Ca3MgO4 (Pmmm), N-on-O substitution (site 2 of 3), 1-in-16 replacement; PBEsol; total magnetic moment per cell: 1 μ_B; maximum local spin moment: 0.737 μ_B
TaS2 (R-3m), Ga substituting for Ta, 1 in 8; rVV10; DOS near EF (about ±0.4 eV): 0.448 states/eV per atom
Ca4MgAg3 (P4/mmm), neutral antisite Mg on the Ca sublattice, 32-atom simulation cell; HSE06; DOS near EF (about ±0.4 eV): 0.590 states/eV per atom
Sc2Cu2In (P4/mbm), (101) facet, film thickness 12.3 Å; r2SCAN; electron work function: 3.35 eV
InAl2P3 (R3), neutral P vacancy (site 4 of 4), 48-atom supercell, elemental reference states; optB86b-vdW (remark: doubtful: it includes the strain energy of another functional's geometry); ΔEf: 3.74 eV
BeCdO2 (I-42d), (110) facet, film thickness 6.5 Å; PBEsol; computed energy gap: 1.78 eV
Zr2NbPt9 (P4/mmm), neutral antisite Nb on the Zr sublattice, 24-atom simulation cell; SCAN; DOS near EF (about ±0.4 eV): 0.728 states/eV per atom
Li3CeSb2 (P-3m1), (10-10) facet, film thickness 15.7 Å; PET-OMat-S (machine-learned potential); surface energy σ: 0.84 J/m²